DFT results

rev-vdW-DF2 run on H₂_ad on the Si termination of tetragonal WSi₂(112) already bearing O adatoms at an areal density of 12.1 nm⁻², surface cell area 1.24 nm² (remark: the surface itself rearranges; may include a further rebuilding of the surface) finished: hydrogen–hydrogen bond length in the adsorbate = 0.75 Å